1. As4 Ga5 Sb1 [Cm, no. 8]: r2SCAN+D3(BJ) hole eff. mass (directional harmonic avg.) 0.102 m0